Simulation summary

[HSE06 hybrid DFT] O-vacancy–H complex near the interface of SiO2 on the basal polar faces of 4H-SiC, 0.7 Å into the amorphous SiO2 from interface 2, the C face, (000-1), of 4H-SiC against SiO2 (remark: one site in one model; not checked against measurements): binding energy (positive if bound) relative to interstitial H 7.0 Å into the 4H-SiC (Fermi level at the VBM of 4H-SiC) = 2.03 eV, binding energy (positive if bound) relative to interstitial H 7.0 Å into the 4H-SiC (Fermi level at mid-gap of 4H-SiC) = 2.16 eV, binding energy (positive if bound) relative to interstitial H 7.0 Å into the 4H-SiC (Fermi level at the CBM of 4H-SiC) = 1.47 eV